With DFT (r2SCAN), we obtain for tetragonal Li4SrN2 [I4_1/amd, No. 141] an effective mass of electrons of 0.31 mₑ.
With r²SCAN shifted to the HSE06 gap, we obtain for trigonal silicon carbide [P3m1, No. 156] a n_o(589 nm) of 2.55 and a refractive index n_c at 589 nm of 2.59. In the lab, SiC (4H, P63mc) shows a refractive index of 2.659 (in the basal plane). In the lab, SiC (phase not stated) shows a refractive index of 2.691 (at 589 nm, along c).
With DFT (r2SCAN), we obtain for tetragonal La2RuAgC [P4/mmm, No. 123] an absorptive part of the interband relative permittivity at 3 eV of 8.0 and an absorptive part of the interband relative permittivity at 5 eV of 6.9.
With DFT (r2SCAN), we obtain for the 99Ru Mössbauer spectrum of Ca2LuRuO6 [P21/c] a Ru isomer shift δ (vs. Ru metal) of 0.06 mm/s, a Ru Mössbauer quadrupole coupling constant e²qQ of -0.08 mm/s, a zz component of the Ru electric-field-gradient tensor in its principal axis system of -1.05 ×10²¹ V/m² and an EFG asymmetry parameter η at the Ru site of 0.83.
Calculations on tetragonal FeZn2 [I4_1/amd, No. 141] with DFT (r2SCAN) yield a bulk modulus B of 124 GPa.
Calculations on Gd3Cu3Sb4 [I-43d] with DFT (r2SCAN) yield an absolute local spin moment on Gd including SOC of 7.02 Bohr magnetons and a net spin moment μ_S from a spin-orbit calculation of 6.97 μB per formula unit.
Calculations on monoclinic iron(II) oxide [C2/c, No. 15] with r²SCAN+U yield a Bader volume averaged over Fe sites of 9.2 Å³ and a Bader volume averaged over O sites of 11.4 Å³.
With DFT (r2SCAN), we obtain for Pd3AuBi2Sb6 [R-3] an elastic tensor component C15 of 0.1 GPa.
Calculations on orthorhombic C4H7GaO8 [Ibam, No. 72] with r²SCAN+rVV10 yield a hole effective mass along the b axis of 3.4 mₑ, a c-axis hole effective mass of 4.6 mₑ and an a-axis hole effective mass of 7.6 mₑ.
Calculations on orthorhombic HfPdSi [Pnma, No. 62] with DFT (r2SCAN) yield a volume-specific absorption cross-section σ_abs/V of a small sphere in H₂O (400–700 nm) of 13 μm²/μm³ and a volume-specific absorption cross-section σ_abs/V of a small sphere in H₂O (700–1350 nm) of 3.2 μm²/μm³.
Calculations on monoclinic Y4SbTe2Se [P2/m, No. 10] with r²SCAN+rVV10 yield a real part of the dielectric function at 633 nm of 1.4 and an imaginary relative permittivity (2nk) at 633 nm of 4.4.
Calculations on monoclinic C3H10NO5P [P2_1/c, No. 14] with r²SCAN+rVV10 yield an occupation n_2p per O atom of 4.9, a centroid of the occupied O 2p PDOS (E_VBM = 0) of -2.66 eV, an occupation n_2p per N atom of 4.0 and a centroid of the occupied N 2p PDOS (E_VBM = 0) of -6.39 eV.